Computed values

wurtzite GaN in #186, As substituting for N complexed with Li substituting for Ga (As_N–Li_Ga), charge -1, spin 1/2, about C3v symmetry, nucleus: Ga with 4 N at 1.90 to 1.97 Å and 1 Li at 2.64 Å, 4.64 Å from the atom with the most spin, mean of 3 alike by r2SCAN on HSE06 geometries => e²qQ/h for ⁶⁹Ga -10.2 MHz, ∫(ρ↑ − ρ↓) dV over the atom's Voronoi cell 0.005 electrons
perovskite BaTiO3 supercell of 8 formula units with 2 Ti replaced by Er and 1 O removed, most favorable arrangement found, P1 symmetry, no external stress by r2SCAN+rVV10 (remark: not checked against measurements) => maximum displacement of oxygen atoms from their ideal sites 0.34 Å
beta-Ga2O3, F substituting for O complexed with the Ga vacancy (F_O–V_Ga), Ga site with 4 O neighbours at a mean 1.84 Å and O site with 3 Ga neighbours at a mean 1.91 Å, magnetic moment 1 μ_B at q = -1 and 0 μ_B at q = -2, metastable configuration at q = -1 by HSE06 (remark: such values missed their lab check) => emission linewidth at 0 K for electron capture by the -1 charge state 0.59 eV
reaction MoHCp(CO)3* + H* → MoH(CO)3* + CpH* on Mo(110) precovered with 11.4 H per nm², supercell area of 1.75 nm² by optB88-vdW//rev-vdW-DF2 (remark: the same calculation in rev-vdW-DF2 missed its lab check on clean surfaces' barriers; the barrier may be far too high, as the path may not begin at the reactant's lowest pose; the path's real top is probably higher; only an estimate, as no saddle converged; the clean surface's cell may differ in width; the clean surface's value is doubtful) => transition-state energy relative to that on the clean surface, both referenced to the gas phase 1.44 eV